Computed values

crystal, space group, system, functional, conduction band minimum below the vacuum level [eV]
Al2O7Si2(010), C2/m, 12.2-Å-thick slab, r2SCAN+D3(BJ), 2.5
AsCdK(100), P4/nmm, 6.8-Å-thick slab, r2SCAN, 3.0
K2SrZn2S4, C2/m, "(010) surface, 4.0 Å film", HSE06, 1.8
Cl6CsHgIn(11-20), P312, 13.5-Å-thick slab, PBEsol, 4.3
CaS5Sn2(110), P-1, 7.7-Å-thick slab, PBEsol, 5.5
Cd3Te5Zn2(010), Cm, 8.9-Å-thick slab, HISS, 3.4
AgBaP(11-20), P6_3/mmc, 8.9-Å-thick slab, PBEsol, 2.7
orthorhombic calcium metaplumbate(100), -, 11.8-Å-thick slab, LDA, 5.7
MgZnS2, I-42d, "(110) surface, 5.9 Å film", r2SCAN+D4, 2.9
BaLi2SiTe4(100), I-42m, 15.0-Å-thick slab, LDA, 4.5
BiSeY(100), P4/nmm, 4.2-Å-thick slab, TASK, 3.2
HKSn(100), Ama2, 11.7-Å-thick slab, sX-LDA, 2.7
BaO3Sn2(001), Imma, 15.4-Å-thick slab, WC, 3.2
BGa2N3(100), Imm2, 8.8-Å-thick slab, HSE06, 2.9
CsHNaP(11-20), P3m1, 20.3-Å-thick slab, HISS, 1.6
AlIn2N4Sc(100), I-4, 4.8-Å-thick slab, r2SCAN+D3(BJ), 3.6
HoVO4 (holmium orthovanadate), I4_1/amd, "(110) facet, 5.0-Å-thick slab", PBEsol, 5.9
F3Li2Rb(100), I4/mmm, 9.6-Å-thick slab, HISS, 0.7
Rb2TeO2F4, I4/m, "(101) surface, 15.3 Å film", r2SCAN, 2.6
tetragonal YOCl, P4/nmm, "(100) surface, 9.7 Å film", r2SCAN, 1.3
CGePb2(11-20), R3m, 8.1-Å-thick slab, PBEsol, 3.8
HfPt4S2Se8, Cm, "2D slab, layer count 1", LDA, 4.9
CsPb2Cl5, Immm, "(100) surface, 10.8 Å film", r2SCAN, 2.8
Ca3N2 (calcium nitride), R-3c, "(10-10) facet, 5.3-Å-thick slab", r2SCAN, 2.3